Compound; Symmetry; Method; Cell volume per atom [Å³/atom]
Rh₂Co; P6̄2m, No. 189; r²SCAN; 13